According to r2SCAN+D3(BJ), a neutral oxygen interstitial (O_i) in Sc5Bi4Te (space group I4/m) (vs. pure elements, 30 atoms/cell) has an E_f of -2.94 eV.

According to PBEsol+D3(BJ), a neutral Cd vacancy (site 1 of 4) in Cd4Hg2S3Te3 (space group P1) (24-atom cell, from the pure elements) (remark: doubtful: it includes the strain energy of another functional's geometry) has an E_f of 2.78 eV.